Simulation summary

* bare Ru(0001), C atom (bonded to 3 H and C; one of 2 alike) of intact adsorbed SiMe3(NEt2), coverage 0.99 per nm²: r2SCAN ΔSCF on r2SCAN+rVV10 geometries (remark: its lab check passed, but had no case like this; the hole is probably overscreened in this small cell; a charge-transfer final state, so the main line may lie higher) C 1s binding energy (referenced to the Fermi level, calibrated to one measured line) 285.40 eV